Simulation summary

## Ti3Pd5 (P4/mmm)
SOGGA results
N(E) within ~0.4 eV of EF: 0.788 states/eV per atom

## CoPt4Ni3Si4 (Pm), neutral Pt vacancy (12-fold site), 24-atom cell
HISS results
N(E) within ~0.4 eV of EF: 0.171 states/eV per atom

## MgCr6P4 (P-6m2), neutral Mg_Cr defect (11-fold site), calculated in a cell of 33 atoms
r2SCAN results
remark: doubtful: it relaxed to a cell whose proportions differ from the given one's by over 8%
N(E) within ~0.4 eV of EF: 0.587 states/eV per atom
spin polarization near the Fermi level: 11.21 %
M_tot per cell: 32.36 μB
maximum local spin moment: 2.146 μB

## ordered LaHf0.5Zr0.5Pt (Ibam)
r2SCAN+SOC results
N(E) within ~0.4 eV of EF: 0.807 states/eV per atom

## CaYPt2 (P4/mmm), neutral Pt vacancy, 32-atom cell
HSE06 results
N(E) within ~0.4 eV of EF: 0.385 states/eV per atom

## Mg6FeO8 (Fm-3m)
LDA results
N(E) within ~0.4 eV of EF: 0.268 states/eV per atom
spin polarization near the Fermi level: -99.92 %
maximum local spin moment: 1.735 μB

## BaMg4Ge3 (P4/mmm)
revTPSS results
N(E) within ~0.4 eV of EF: 0.188 states/eV per atom

## purple plague (AuAl2), Mo_Au defect, 12.5% Mo-doped
PBEsol results
N(E) within ~0.4 eV of EF: 0.352 states/eV per atom

## ScPd6Sb (P4/mmm)
r2SCAN results
N(E) within ~0.4 eV of EF: 0.396 states/eV per atom

## HfSi2 (C2/c), Ni substituting for Hf, 1 in 10
HISS results
N(E) within ~0.4 eV of EF: 0.180 states/eV per atom

## AuNi5Te8 (I-4m2)
LAK results
N(E) within ~0.4 eV of EF: 0.573 states/eV per atom

## Sr2Pt2SiGe5 (Amm2)
vdW-DF-C09 results
N(E) within ~0.4 eV of EF: 0.323 states/eV per atom

## ordered Hf0.5Ti0.5N (I4_1/amd), neutral V_Hf defect, calculated in a cell of 32 atoms
WC results
N(E) within ~0.4 eV of EF: 0.374 states/eV per atom

## NbMo3S6Se2 (Pm)
HSEsol results
N(E) within ~0.4 eV of EF: 0.239 states/eV per atom

## ordered W1.5Mo1.5Ni (P4mm)
r2SCAN+rVV10 results
N(E) within ~0.4 eV of EF: 0.817 states/eV per atom

## tungsten tetraboride (P6_3/mmc), neutral H_i defect, calculated in a cell of 40 atoms
LDA results
N(E) within ~0.4 eV of EF: 0.097 states/eV per atom

## TaW4Si10 (I4/mmm), Ge_Si defect (site 5 of 5), 10% Ge-doped
r2SCAN+SOC results
N(E) within ~0.4 eV of EF: 0.164 states/eV per atom

## rock salt plutonium monosulfide
PBEsol results
N(E) within ~0.4 eV of EF: 2.780 states/eV per atom
spin polarization near the Fermi level: 87.99 %
maximum local spin moment: 4.819 μB

## Pt2PdAl (P4/mbm), Zn_Al defect, on 1 of 8 sublattice sites
HSE06 results
remark: doubtful: the cells may differ in a second way, such as a distortion that only some of them made, so their differences needn't come from the stated change
N(E) within ~0.4 eV of EF: 0.387 states/eV per atom

## Co5Cu2Al7 (P4/mmm), Ir_Co defect (site 2 of 3), 20% Ir-doped
r2SCAN results
remark: doubtful: the cells may be in different spin or electronic states, so their differences needn't come from the stated change
N(E) within ~0.4 eV of EF: 0.292 states/eV per atom

## Ti7As2S2 (Imm2)
HSE06 results
N(E) within ~0.4 eV of EF: 0.440 states/eV per atom

## Pt5GaBi (P4/mmm), Sb substituting for Bi, 1 in 4
HSE06 results
N(E) within ~0.4 eV of EF: 0.199 states/eV per atom

## Hf3CoSi3 (C2/m)
LDA results
remark: doubtful: the average over energy may be far from the value at the Fermi level itself, and can even change the other way
N(E) within ~0.4 eV of EF: 0.511 states/eV per atom

## AgCu2 (Fd-3m), In_Ag defect, on 1 of 8 sublattice sites
HISS results
N(E) within ~0.4 eV of EF: 0.248 states/eV per atom

## NbIrNi4 (F-43m), neutral V_Ir defect, calculated in a cell of 24 atoms
HISS results
N(E) within ~0.4 eV of EF: 0.520 states/eV per atom

## FeCo9 (P-6m2), Ni_Co defect (site 5 of 5), 11.1% Ni-doped
rVV10 results
N(E) within ~0.4 eV of EF: 1.053 states/eV per atom
spin polarization near the Fermi level: -44.42 %
M_tot per cell: 15.44 μB
maximum local spin moment: 2.327 μB

## Mg6Ag5Sn (C2/m), neutral V_Mg defect (14-fold site), calculated in a cell of 24 atoms
LDA results
N(E) within ~0.4 eV of EF: 0.302 states/eV per atom

## ScTi2InC (P2/m), Mg_Sc defect, on 1 of 6 sublattice sites
r2SCAN results
N(E) within ~0.4 eV of EF: 0.628 states/eV per atom

## Ti2Ir2SiGe (Pmn21)
BEEF-vdW results
N(E) within ~0.4 eV of EF: 0.678 states/eV per atom

## Cu3SbSe4 (I-42m)
r2SCAN+D3(BJ)-ATM results
N(E) within ~0.4 eV of EF: 0.323 states/eV per atom

## Nb2V3Fe (R-3m), Mn_Fe defect, on 1 of 4 sublattice sites
r2SCAN results
N(E) within ~0.4 eV of EF: 0.853 states/eV per atom

## CdI2-type zirconium ditelluride, Pb_Zr defect, 11.1% Pb-doped
MS-B86bl results
N(E) within ~0.4 eV of EF: 0.353 states/eV per atom